Computed values

## AgAuLiPO4 (space group I-4)
HSE06 results
remark: doubtful: it includes the strain energy of another functional's geometry
energy of mixing from Ag2LiPO4 and Au2LiPO4 in the I-4 structure: 0.212 meV/atom